Simulation summary

gas-phase dissociation MnMe(CO)2 → MnMe(CO) + CO / CCSD(T)//ωB97X-D3(BJ) (remark: not checked against measurements; spin-contaminated; a structure keeps a stray imaginary mode) / bond dissociation energy at 0 K 0.57 eV
amorphous InGaZnO4, In atom (bonded to 5 O; 3.98 Å from the defect) at an O vacancy (charge +2; the missing O was bonded to 2 In and 1 Zn; nearest metals Zn at 2.0 Å, In at 2.1 Å, In at 2.3 Å, Zn at 2.7 Å and Zn at 3.1 Å) / LAK on r2SCAN geometries (remark: such values missed their lab check, which had only other elements; a learned potential made the glass) / quadrupole coupling C_Q of ¹¹⁵In 329 MHz
gaseous Mg(thd), name: (2,2,6,6-tetramethyl-3,5-heptanedionato)magnesium / ωB97X-D3(BJ) / Hirshfeld charge on the Mg atom 0.30 e / Hirshfeld charge on the 2,2,6,6-tetramethyl-3,5-heptanedionato ligand -0.30 e / Hirshfeld spin population on the Mg atom 0.94 / Hirshfeld spin population on the 2,2,6,6-tetramethyl-3,5-heptanedionato ligand 0.06
bare C-type (bixbyite) Y2O3(111), etch step HBr(g) → Br (on 3 Y) + H (on 1 O) (HBr splitting its H-Br bond, starting over Y and O), A_cell = 1.94 nm² / RPBE//r2SCAN+rVV10 (remark: not checked against measurements) / reaction energy (from the separated reactants to the product) -2.78 eV
gas-phase reaction Ir(Me-amd)(CO)2 → Ir(CO)2 + Me-amd, Me-amd: N,N'-dimethylacetamidinato / PBE0-D3(BJ) / Ir-N distance to the leaving ligand in the reactant 2.069 Å / total Wiberg-Mayer bond order to the leaving ligand 0.80 / Bader charge on the leaving ligand in the reactant -0.40 e / electronic dissociation energy to unrelaxed fragments 553 kJ/mol
sublimation of W2(O2CCF3)4, molecules joined by long bonds, space group P-1, 1 formula unit per primitive cell, hypothetical packing copied from the Mo analogue / r2SCAN-D4//rev-vdW-DF2 (remark: the same calculation in rev-vdW-DF2 missed its lab check on differences between like compounds) / static sublimation energy (no vibrations) 146.5 kJ/mol / sublimation enthalpy at 298 K 139.8 kJ/mol / D4 dispersion part of the static sublimation energy 73.4 kJ/mol
In-Ga-Zn oxide (amorphous, 3:1:1 metal atomic ratio), In atom (bonded to 5 O; 3.26 Å from the defect) at an O vacancy holding two H (charge 0; as two H on metals; the missing O was bonded to 3 In and 1 Ga; nearest metals Ga at 1.8 Å, In at 2.3 Å, In at 2.7 Å, In at 2.7 Å and In at 3.4 Å) / DFT (r2SCAN) (remark: such values missed their lab check, which had only other elements; a learned potential made the glass) / quadrupole coupling C_Q of ¹¹⁵In 153 MHz / field-gradient asymmetry η 0.71
(11-29)[1-100] symmetric tilt grain boundary in hcp Ru / DFT (PBEsol) (remark: not checked against measurements) / work of separation 4.77 J/m²
Ta in place of one Co atom 2.1 Å below the Al/Co-terminated CoAl(110) surface / BEEF-vdW on rescaled rev-vdW-DF2 geometries (remark: the same calculation in rev-vdW-DF2 missed its lab check on pure metals; reference state: run without spin, though it may be magnetic) / segregation energy (from the like site 4.1 Å deep, negative if this site is favored) -1.36 eV
Al,Y-codoped polar orthorhombic (Pca2_1) Hf0.5Zr0.5O2 with Al on 3.12% and Y on 3.12% of the cation sites and compensating vacancies on 1.56% of the O sites, no applied stress, Hf15Zr15AlYO63 quasirandom supercell (one configuration), homogeneous reversal via polar-spacer layer interchange / HSE06 on r2SCAN+rVV10 geometries (remark: another path to the same state is lower) / calculated band gap (at the transition state) 5.46 eV
bare Mo(110), MoOF4 adsorbed on a full inhibitor layer of bis(dimethylamino)dimethylsilane (bound by SiMe2(NMe2)2 → SiC6H17N2* + ½ H2; 2.0 per nm²), less one molecule per cell,, 1.54 nm² cell / rev-vdW-DF2//r2SCAN+rVV10 (remark: not checked against measurements) / molecular adsorption energy (negative if bound) -3.88 eV
TiF2Cl⁻ formation by electron attachment to gas-phase TiF3Cl with loss of a neutral fluorine atom / r2SCAN-D4//ωB97X-D3(BJ) (remark: not checked against measurements; a ground state's spin is unsure) / thermochemical threshold energy at 0 K 4.67 eV